We ran r2SCAN+rVV10 on Hf0.5Zr0.5O2 in the antipolar Pbca structure, dual-substituted on the cation sublattice with 6.25% Al and 6.25% Ta (clamped to the polar phase's (001) plane at +2% biaxial strain, in its own lowest orientation, one quasi-random Hf14Zr14Al2Ta2O64 cell) and found that its effective coordination number of Al is 4.7, its mean bond length of Al is 1.935 Å, its effective coordination number of Hf is 6.8, its mean bond length of Hf is 2.146 Å, its effective coordination number of Zr is 6.7 and its mean bond length of Zr is 2.157 Å.

We ran r2SCAN+rVV10 on rocksalt Al0.75Sc0.25N co-doped with 8.33% Si on the cation sublattice and 8.33% C on the anion sublattice (stress-free, one quasi-random Al32Sc12Si4C4N44 cell) and found that its effective coordination number of Al is 5.8, its mean bond length of Al is 2.055 Å, its effective coordination number of Sc is 5.8, its mean bond length of Sc is 2.167 Å, its effective coordination number of Si is 4.5 and its mean bond length of Si is 1.891 Å.

We ran r2SCAN+rVV10 on zinc blende Al0.75Sc0.25N with C on 2.08% of the anion sites and O on 2.08% of the anion sites (stress-free, one quasi-random Al36Sc12CN46O cell) and found that its effective coordination number of Al is 4.0, its mean bond length of Al is 1.908 Å, its effective coordination number of Sc is 4.0, its mean bond length of Sc is 2.066 Å, its effective coordination number of N is 3.9 and its mean bond length of N is 1.934 Å.

When Hf0.5Zr0.5O2 (polar orthorhombic Pca2₁) doped with Al on 12.5% of the cation sublattice and charge-balanced by vacancies on 3.12% of O sites (clamped to the polar phase's (001) plane at 0% biaxial strain, in its own lowest orientation, one quasi-random Hf14Zr14Al4O62 cell) is calculated with r2SCAN+rVV10 (remark: the best-oriented polar phase is strongly distorted), the effective coordination number of Al is 5.1, the mean bond length of Al is 1.903 Å, the effective coordination number of Hf is 6.3, the mean bond length of Hf is 2.112 Å, the effective coordination number of Zr is 6.4 and the mean bond length of Zr is 2.132 Å.